Relaxed structures from a DFT study of Zn on Al's site at the Al core of the 30° Shockley partial in AlAs (F-43m)

They can include metastable forms and reference structures, such as a clean host or a free molecule. Learned potentials proposed many of the starting structures, and made any amorphous part.

The defect in the dipole's cell (Al287As288Zn, charge -1), relaxed in r2SCAN:
576
Lattice="21.4726 -19.6914 0.9582 20.3661 19.6914 -0.876 0 0 16.0645" pbc="T T T"
As 12.512 9.426 -0.382
Al 14.852 10.237 -0.253
Al 28.769 10.234 -0.312
As 17.217 6.143 -0.207
As 24.186 6.131 -0.176
Al 26.499 6.944 -0.231
Al 19.542 6.955 -0.174
As 19.513 9.411 -0.187
As 26.465 9.402 -0.234
Al 21.833 10.225 -0.182
As 14.877 12.691 -0.231
Al 17.205 13.515 -0.152
Al 24.147 13.499 -0.176
Al 24.259 3.673 -0.12
As 21.834 12.684 -0.146
As 17.283 15.973 -0.06
As 24.171 15.959 -0.099
Al 15.236 0.419 0.037
Al 22.069 0.399 0.027
Al 19.607 16.805 -0.037
As 12.991 -0.459 0.126
Al 26.907 -2.862 0.221
Al 13.014 -2.923 0.281
As 31.696 -3.59 0.357
Al 10.743 -6.309 0.467
Al 31.678 -6.069 0.462
As 10.778 -3.897 0.472
As 8.401 -7.014 0.594
Al 6.101 -2.9 0.712
Al 34.068 -2.828 0.807
As 6.152 -0.426 0.853
Al 3.911 0.445 0.96
As 41.281 -0.422 1.069
Al 38.975 0.406 1.127
As 34.218 -0.376 1.226
As 4.236 2.889 1.208
Al 6.595 3.692 1.273
As 6.654 6.152 1.373
Al 34.545 3.749 1.48
As 34.583 6.201 1.516
As 32.237 3.019 1.635
Al 9 6.943 1.552
Al 11.349 10.276 1.605
As 11.439 2.823 1.664
As 13.706 6.143 1.705
Al 29.955 7.007 1.66
As 29.937 9.455 1.679
As 9.597 -0.613 1.759
Al 13.762 3.686 1.782
Al 27.726 3.678 1.827
As 20.707 6.134 1.842
As 27.662 6.142 1.771
Al 23.025 6.947 1.832
Al 16.04 6.957 1.789
As 16.023 9.413 1.766
As 22.992 9.405 1.822
Al 18.35 10.232 1.82
Al 25.307 10.217 1.783
As 25.299 12.674 1.815
As 30.081 -0.429 1.92
As 18.457 2.862 1.89
As 25.419 2.858 1.894
Al 20.777 3.677 1.903
As 18.365 12.69 1.856
Al 20.686 13.51 1.874
Al 23.06 16.804 1.939
As 23.254 -0.421 2.038
Al 25.564 0.401 2.004
As 20.745 15.97 1.962
As 16.303 -0.413 2.1
Al 11.786 0.409 2.054
Al 18.608 0.41 2.053
As 18.76 -16.818 2.211
Al 21.071 -15.988 2.172
As 21.143 -13.526 2.249
As 21.077 -3.691 2.18
Al 16.436 -2.871 2.21
Al 23.396 -2.875 2.182
Al 16.525 -12.692 2.31
Al 23.464 -12.706 2.256
As 16.53 -10.234 2.335
As 23.491 -10.245 2.283
Al 18.843 -9.421 2.287
Al 25.819 -9.427 2.324
As 18.821 -6.963 2.269
As 25.812 -6.968 2.294
Al 21.138 -6.148 2.25
As 14.138 -3.706 2.309
As 28.098 -3.686 2.268
Al 30.428 -2.833 2.294
Al 32.221 0.661 2.302
Al 14.18 -6.166 2.352
Al 28.143 -6.143 2.361
Al 9.563 -3.015 2.398
As 30.496 -10.272 2.465
Al 11.893 -9.453 2.467
As 11.879 -7.003 2.499
As 32.841 -6.94 2.507
Al 7.239 -6.207 2.614
Al 35.188 -6.151 2.723
As 7.254 -3.755 2.669
Al 7.501 0.419 2.74
As 35.24 -3.692 2.819
Al 37.593 -2.887 2.911
As 2.844 -0.422 2.977
Al 0.548 0.419 3.036
As 37.819 -0.43 3.118
Al 35.511 0.366 3.217
As 7.818 2.829 3.266
As 35.663 2.854 3.449
Al 33.431 6.994 3.544
Al 10.187 3.598 3.604
As 10.181 6.08 3.589
As 12.513 9.42 3.638
Al 31.145 3.818 3.676
As 31.101 6.255 3.664
Al 12.512 6.947 3.692
Al 28.778 10.245 3.701
As 14.942 2.859 3.83
As 28.887 2.858 3.826
As 17.213 6.132 3.811
As 24.191 6.135 3.839
Al 19.539 6.95 3.844
Al 26.503 6.955 3.783
As 19.516 9.408 3.829
As 26.47 9.414 3.781
Al 14.849 10.239 3.762
Al 21.836 10.227 3.835
As 14.868 12.701 3.788
Al 24.163 13.509 3.84
As 21.947 2.858 3.92
Al 17.276 3.676 3.881
Al 24.257 3.676 3.895
As 21.848 12.688 3.869
Al 17.201 13.514 3.866
As 24.221 15.974 3.915
As 26.689 -0.421 4.046
Al 22.094 0.403 4.035
Al 28.998 0.378 3.965
As 17.26 15.973 3.963
Al 19.588 16.803 3.981
As 19.793 -0.418 4.053
Al 15.082 0.411 4.076
As 22.222 -16.81 4.174
Al 17.598 -15.999 4.233
Al 24.55 -15.981 4.182
As 17.605 -3.695 4.214
As 24.574 -3.696 4.211
Al 19.912 -2.874 4.179
Al 26.901 -2.869 4.245
As 12.745 -0.427 4.19
As 17.667 -13.53 4.303
As 24.626 -13.521 4.267
Al 19.98 -12.708 4.264
Al 26.959 -12.704 4.33
As 20 -10.244 4.293
As 26.996 -10.239 4.345
Al 22.321 -9.426 4.287
As 15.353 -6.975 4.344
As 22.306 -6.967 4.266
Al 17.661 -6.152 4.279
Al 24.632 -6.153 4.289
Al 12.956 -2.882 4.302
As 13.068 -10.253 4.444
Al 15.374 -9.43 4.355
Al 29.333 -9.417 4.45
As 29.346 -6.943 4.395
As 31.705 -3.585 4.378
Al 10.688 -6.149 4.491
Al 31.68 -6.072 4.484
As 10.644 -3.657 4.502
As 8.393 -6.993 4.61
Al 6.175 -2.898 4.724
Al 34.088 -2.853 4.831
As 6.437 -0.432 4.819
Al 4.094 0.415 4.947
Al 32.283 0.662 4.892
As 41.213 -0.423 5.097
Al 38.912 0.409 5.17
As 4.266 2.872 5.216
As 34.423 -0.443 5.268
Al 6.613 3.681 5.272
As 6.663 6.144 5.377
Al 34.568 3.748 5.481
As 34.591 6.2 5.533
Al 9.004 6.942 5.562
Al 11.348 10.276 5.622
As 11.395 2.792 5.704
As 32.278 2.997 5.657
As 13.694 6.123 5.726
Al 29.949 7.013 5.689
As 29.935 9.459 5.698
Al 13.739 3.659 5.808
Al 27.717 3.681 5.82
As 27.657 6.145 5.784
Al 16.031 6.946 5.803
Al 23.026 6.946 5.847
As 16.02 9.404 5.776
As 22.991 9.403 5.839
Al 18.348 10.227 5.834
Al 25.305 10.212 5.8
As 25.293 12.668 5.837
As 18.462 2.862 5.905
As 25.411 2.858 5.907
Al 20.781 3.677 5.919
As 20.708 6.133 5.858
As 18.368 12.686 5.867
Al 20.689 13.51 5.884
Al 23.065 16.809 5.938
As 30.275 -0.366 5.964
Al 18.622 0.409 6.037
Al 25.531 0.4 6.036
As 20.751 15.97 5.964
As 16.324 -0.42 6.054
As 23.23 -0.424 6.066
As 18.743 -16.817 6.229
Al 21.059 -15.987 6.19
As 21.073 -3.693 6.201
Al 16.437 -2.876 6.209
Al 23.39 -2.878 6.2
As 21.137 -13.525 6.266
Al 16.53 -12.69 6.327
Al 23.459 -12.699 6.273
As 23.492 -10.239 6.298
Al 18.844 -9.421 6.306
Al 25.821 -9.421 6.343
As 18.82 -6.963 6.291
As 25.82 -6.959 6.311
Al 21.137 -6.15 6.269
As 14.139 -3.713 6.286
As 28.123 -3.665 6.281
Al 30.459 -2.798 6.325
Al 11.654 0.393 6.271
As 16.531 -10.233 6.356
As 11.882 -7.008 6.445
Al 14.184 -6.171 6.352
Al 28.154 -6.129 6.381
As 30.497 -10.274 6.48
Al 11.893 -9.456 6.451
As 32.837 -6.941 6.528
Al 7.234 -6.218 6.643
Al 9.536 -3.012 6.636
As 7.231 -3.771 6.725
Al 35.183 -6.152 6.755
As 35.224 -3.694 6.855
Al 37.575 -2.882 6.943
As 2.871 -0.414 6.922
Al 0.568 0.419 7.005
Al 7.366 0.444 6.961
As 37.766 -0.421 7.179
As 9.539 -0.604 7.256
Al 35.459 0.425 7.321
As 7.779 2.863 7.303
As 35.662 2.889 7.478
Al 10.164 3.615 7.635
As 10.173 6.091 7.608
Al 33.425 7.001 7.558
Al 31.124 3.754 7.672
As 31.11 6.209 7.67
Al 12.507 6.951 7.708
As 12.512 9.422 7.654
Al 28.768 10.234 7.72
As 14.965 2.861 7.844
As 28.854 2.88 7.833
As 17.217 6.143 7.827
Al 26.499 6.944 7.802
As 19.512 9.411 7.846
As 26.464 9.402 7.799
Al 14.852 10.232 7.774
As 14.88 12.686 7.798
Al 29.036 0.426 7.925
As 21.945 2.855 7.939
Al 17.286 3.69 7.894
Al 24.258 3.673 7.914
As 24.185 6.131 7.857
Al 19.542 6.955 7.86
Al 21.833 10.225 7.851
As 21.834 12.683 7.888
Al 17.207 13.516 7.877
Al 24.146 13.499 7.857
As 24.172 15.959 7.935
As 26.727 -0.412 8.033
As 17.283 15.973 7.969
Al 19.607 16.805 7.991
As 19.758 -0.416 8.078
Al 15.236 0.419 8.07
Al 22.069 0.399 8.061
As 22.228 -16.811 8.181
Al 24.557 -15.984 8.186
As 17.588 -3.689 8.232
As 24.577 -3.691 8.223
Al 19.9 -2.871 8.197
As 12.991 -0.459 8.158
Al 17.603 -15.993 8.26
As 17.669 -13.527 8.323
As 24.629 -13.524 8.274
Al 19.982 -12.706 8.284
Al 26.964 -12.715 8.339
As 20.004 -10.244 8.309
Al 22.323 -9.425 8.305
As 22.31 -6.966 8.282
Al 17.65 -6.148 8.297
Al 24.635 -6.149 8.304
Al 13.014 -2.923 8.314
Al 26.904 -2.864 8.252
As 26.997 -10.248 8.359
Al 15.363 -9.426 8.372
As 15.337 -6.966 8.363
As 29.343 -6.948 8.413
As 31.693 -3.592 8.405
As 13.048 -10.232 8.46
Al 29.331 -9.421 8.465
Al 10.743 -6.309 8.499
Al 31.677 -6.072 8.509
As 10.778 -3.897 8.504
As 8.401 -7.014 8.627
Al 6.102 -2.9 8.745
Al 34.066 -2.834 8.881
As 6.152 -0.426 8.885
Al 3.911 0.444 8.992
As 41.277 -0.422 9.1
Al 38.969 0.404 9.173
As 4.236 2.888 9.241
As 34.221 -0.383 9.277
Al 6.594 3.691 9.305
As 6.653 6.15 9.405
Al 34.543 3.744 9.514
As 34.582 6.198 9.546
Al 8.999 6.943 9.584
Al 11.347 10.283 9.638
As 11.439 2.823 9.696
As 32.237 3.01 9.67
As 13.706 6.143 9.739
Al 29.955 7.006 9.691
As 29.937 9.454 9.709
As 9.597 -0.613 9.791
Al 13.762 3.686 9.815
As 27.662 6.142 9.803
Al 16.039 6.961 9.822
As 16.021 9.418 9.799
Al 25.306 10.217 9.815
As 25.298 12.674 9.848
As 18.457 2.862 9.924
As 25.42 2.857 9.927
Al 20.777 3.678 9.936
Al 27.727 3.678 9.862
As 20.707 6.134 9.875
Al 23.025 6.948 9.865
As 22.992 9.406 9.855
Al 18.347 10.236 9.852
As 18.362 12.694 9.89
Al 20.683 13.512 9.906
As 30.084 -0.444 9.956
Al 25.567 0.398 10.039
As 20.741 15.972 9.994
Al 23.057 16.804 9.971
As 16.303 -0.413 10.133
As 23.256 -0.421 10.07
Al 11.786 0.409 10.086
Al 18.608 0.41 10.086
As 18.758 -16.819 10.245
Al 21.069 -15.989 10.205
As 21.077 -3.691 10.212
Al 16.437 -2.87 10.242
Al 23.396 -2.876 10.214
As 21.141 -13.527 10.281
Al 16.524 -12.693 10.343
Al 23.463 -12.708 10.288
As 23.489 -10.247 10.315
Al 18.843 -9.422 10.319
As 18.821 -6.963 10.301
As 25.808 -6.971 10.326
Al 21.139 -6.148 10.282
As 14.138 -3.705 10.341
As 28.085 -3.689 10.293
As 16.53 -10.235 10.366
Al 25.817 -9.43 10.356
Al 14.18 -6.166 10.384
Al 28.138 -6.144 10.397
Al 9.564 -3.015 10.43
Al 30.421 -2.855 10.362
Al 32.219 0.652 10.351
As 30.497 -10.274 10.498
Al 11.894 -9.453 10.499
As 11.88 -7.003 10.53
As 32.844 -6.938 10.544
Al 7.239 -6.207 10.646
Al 35.193 -6.13 10.747
As 7.255 -3.755 10.702
As 35.235 -3.702 10.849
Al 7.501 0.419 10.772
Al 37.561 -2.899 10.937
As 2.843 -0.422 11.009
Al 0.547 0.417 11.068
As 37.811 -0.436 11.153
Al 35.502 0.368 11.292
As 7.818 2.829 11.299
As 35.667 2.862 11.479
Al 10.187 3.599 11.637
As 10.182 6.08 11.622
Al 33.431 6.994 11.576
Al 31.145 3.818 11.708
As 31.101 6.256 11.694
Al 12.511 6.951 11.724
As 12.513 9.424 11.669
Al 28.779 10.244 11.733
As 17.211 6.135 11.844
Al 26.504 6.956 11.815
As 26.471 9.415 11.813
Al 14.846 10.252 11.794
As 14.862 12.71 11.821
As 14.942 2.859 11.863
As 28.888 2.857 11.857
Al 17.276 3.678 11.914
Al 24.258 3.676 11.927
As 24.191 6.136 11.871
Al 19.538 6.953 11.877
As 19.514 9.411 11.861
Al 21.835 10.229 11.867
As 21.845 12.69 11.902
Al 17.192 13.522 11.9
Al 24.161 13.509 11.872
As 24.219 15.975 11.948
Al 29.009 0.376 12
As 21.948 2.858 11.952
As 17.25 15.979 11.994
Al 19.576 16.803 12.012
As 19.794 -0.418 12.086
As 26.695 -0.422 12.079
Al 15.083 0.412 12.108
Al 22.095 0.402 12.067
As 22.221 -16.812 12.207
Al 24.549 -15.982 12.215
As 17.606 -3.695 12.246
As 24.571 -3.696 12.244
Al 19.913 -2.873 12.212
As 12.746 -0.426 12.222
Al 17.597 -15.994 12.267
As 17.669 -13.526 12.336
As 24.625 -13.523 12.299
Al 19.981 -12.705 12.297
As 20 -10.243 12.325
Al 22.321 -9.426 12.32
As 22.305 -6.967 12.299
Al 17.662 -6.152 12.311
Al 24.631 -6.153 12.321
Al 12.956 -2.881 12.334
Al 26.899 -2.873 12.276
Al 26.957 -12.706 12.362
As 26.992 -10.244 12.377
Al 15.374 -9.429 12.387
As 15.353 -6.974 12.376
As 29.34 -6.953 12.425
As 31.699 -3.59 12.389
As 13.069 -10.253 12.476
Al 29.327 -9.42 12.48
Al 10.689 -6.149 12.523
Al 31.663 -6.045 12.507
As 10.645 -3.657 12.535
As 8.394 -6.993 12.642
Al 6.174 -2.898 12.756
Zn 34.08 -2.86 12.858
As 6.438 -0.432 12.851
Al 32.315 0.662 12.941
Al 4.095 0.414 12.978
As 41.213 -0.423 13.13
Al 38.908 0.402 13.203
As 4.267 2.872 13.248
As 34.425 -0.446 13.317
Al 6.613 3.682 13.304
As 6.663 6.145 13.409
Al 34.569 3.75 13.513
As 34.592 6.204 13.566
Al 9.005 6.945 13.593
Al 11.347 10.29 13.649
As 11.395 2.792 13.737
As 32.276 3.006 13.688
Al 29.95 7.014 13.719
As 29.935 9.46 13.73
Al 13.739 3.661 13.841
Al 27.718 3.683 13.849
As 13.694 6.124 13.759
As 27.658 6.146 13.816
Al 16.03 6.952 13.836
As 16.017 9.411 13.81
Al 25.306 10.213 13.832
As 18.463 2.862 13.937
As 25.413 2.858 13.939
As 20.709 6.134 13.889
Al 23.027 6.946 13.879
As 22.991 9.404 13.871
Al 18.346 10.231 13.866
As 18.364 12.69 13.9
As 25.293 12.669 13.869
Al 20.685 13.511 13.917
As 30.286 -0.364 13.996
Al 20.781 3.678 13.95
As 20.745 15.972 13.996
Al 23.061 16.809 13.969
As 16.324 -0.42 14.086
As 23.232 -0.424 14.098
Al 18.623 0.409 14.069
Al 25.533 0.399 14.065
Al 21.057 -15.988 14.222
As 21.074 -3.692 14.235
Al 16.438 -2.876 14.242
Al 23.392 -2.878 14.233
As 18.743 -16.82 14.261
As 21.137 -13.525 14.298
Al 23.458 -12.699 14.306
As 23.49 -10.239 14.331
Al 18.845 -9.42 14.339
As 18.82 -6.962 14.324
As 25.818 -6.959 14.343
Al 21.137 -6.149 14.302
As 14.14 -3.713 14.319
As 28.117 -3.663 14.317
Al 30.462 -2.807 14.312
Al 11.655 0.394 14.304
Al 16.53 -12.687 14.359
As 16.532 -10.23 14.389
Al 25.82 -9.421 14.374
Al 14.184 -6.171 14.384
Al 28.151 -6.126 14.406
As 30.499 -10.272 14.51
Al 11.894 -9.456 14.482
As 11.882 -7.008 14.477
As 32.839 -6.928 14.548
Al 7.234 -6.219 14.674
Al 9.536 -3.012 14.667
Al 35.183 -6.116 14.789
As 7.231 -3.771 14.757
As 35.231 -3.681 14.887
Al 37.554 -2.888 14.98
As 2.872 -0.414 14.954
Al 0.569 0.418 15.036
Al 7.367 0.444 14.994
As 37.764 -0.421 15.214
As 9.539 -0.604 15.288
Al 35.456 0.446 15.318
As 7.78 2.864 15.336
As 35.667 2.904 15.515
As 10.173 6.093 15.64
Al 33.426 7.003 15.589
Al 10.165 3.616 15.667
Al 31.124 3.761 15.698
As 31.11 6.215 15.704
Al 12.507 6.954 15.739
Al 29.035 0.427 15.941
As 14.965 2.861 15.876
As 28.855 2.881 15.863
Al 17.286 3.69 15.925
As 21.945 2.856 15.971
As 19.758 -0.416 16.11
As 26.727 -0.411 16.066
As 22.228 -16.811 16.212
Al 24.557 -15.983 16.218
Al 19.9 -2.871 16.229
Al 17.606 -15.987 16.29
As 24.629 -13.523 16.306
Al 19.983 -12.703 16.315
As 20.005 -10.241 16.342
Al 22.324 -9.424 16.337
As 22.31 -6.964 16.315
Al 17.65 -6.148 16.329
Al 24.635 -6.148 16.336
As 17.588 -3.689 16.264
As 24.58 -3.69 16.259
As 17.672 -13.522 16.354
Al 26.964 -12.713 16.371
As 26.997 -10.247 16.391
Al 15.363 -9.425 16.404
As 15.337 -6.966 16.396
As 29.344 -6.946 16.441
As 13.048 -10.23 16.493
Al 29.332 -9.419 16.494
